DFT results

At the PBE level, 2H-SiC (space group P6_3mc, no. 186) (started as wurtzite) (remark: doubtful: it includes the strain energy of another functional's geometry) shows a total energy with respect to the R3m structure of 4.45 meV atom⁻¹.